Calculations on C-substituted rutile TiO₂ (1 C_Ti per 16-f.u. cell) (σ = 0, space group Cm (No. 8)) with HSE06 on r2SCAN+rVV10 geometries (remark: not checked against measurements) yield a calculated E_gap of 3.54 eV.